Simulation summary

IrAlO4 (I41md) by DFT (PBEsol) → electronic DOS in a window of about ±0.4 eV centered on the Fermi energy 0.327 states/eV per atom
Sc₃Ir₂Sn intermetallic (#123) by r2SCAN meta-GGA → electronic DOS in a window of about ±0.2 eV centered on the Fermi energy 0.360 states/eV per atom
Cu2CdSiS2Se2 (Fmm2), I substituting for Se, 1 in 8 by DFT (PBEsol) → substitutional energy 1.66 eV
Hf₂CSb (#194) by DFT (PBEsol) → cell volume per atom 16.9 Å³/atom
RbMnP (rubidium manganese phosphide) (#129), (101)-oriented surface, 14.5 Å film by DFT (PBEsol) (remark: doubtful) → spin polarization ratio near the Fermi energy -31.26 %
ZrNiCuZn intermetallic (#216), neutral Cu-site vacancy, 32-atom cell by r2SCAN-L → electronic DOS in a window of about ±0.4 eV centered on the Fermi energy 0.730 states/eV per atom
Pt₂AuSn₆ intermetallic (#162) by SevenNet-l3i5 (machine-learned potential) → E_f -0.31 eV/atom
Hf₂Ti₂S₅Se₃ (#156), Lu substitutional on Hf (site 1 of 2), 1 in 8 by SevenNet-l3i5+D3(BJ) (machine-learned potential) → substitutional energy 0.16 eV
Ti₆WIr₅ intermetallic (#65), neutral Ir-site vacancy (site 3 of 3), 36-atom cell, from the pure elements by PET-OMat-S (machine-learned potential) → E_f 1.38 eV
Zr₄Nb₂C₃N₃ (#12), W substitutional on Zr, 1 in 12 by r2SCAN meta-GGA → electronic DOS in a window of about ±0.4 eV centered on the Fermi energy 0.263 states/eV per atom
Mg₃Hf₂TaN₆ (magnesium hafnium tantalum nitride) (#12), neutral Hf antisite on the Mg site (site 1 of 2), 36-atom cell, from the pure elements by PET-OMAD-S (machine-learned potential) → E_f -1.48 eV
AuCu₅Sn₅Bi intermetallic (#1), neutral Cu-site vacancy (site 3 of 5), 24-atom cell by HSE06 hybrid DFT → electronic DOS in a window of about ±0.4 eV centered on the Fermi energy 0.338 states/eV per atom
Cu4InSb (F-43m), Pb substituting for Sb, 1 in 4 by r2SCAN meta-GGA → length of lattice vector a 7.179 Å, atomic volume change ΔΩ/Ω_0 0.974 %
Pd3Al (I4/mcm), (101) surface, 8.9 Å film by DFT (PBEsol) → surface energy σ 1.70 J/m^2
TiNi₄Al₅ intermetallic (#123), (110)-oriented surface, 6.0 Å film by r2SCAN meta-GGA → surface energy σ 1.81 J/m^2
CoPtCuAl₅ intermetallic, (110) surface slab, about 8 Å thick, with Ti for the outermost Al by r2SCAN meta-GGA → electron work function 4.32 eV